Simulation summary

crystal, space group, system, theory, remark, heat of solution at saturation [eV], change of volume [Å³ per solute atom]
C15 LaAl2, -, Cu at infinite dilution, r²SCAN, it replaces Al, 0.16, -7.2
D022 TiAl3, "I4/mmm, No. 139", Ru at infinite dilution, r²SCAN, it replaces Ti, 0.69, -7.1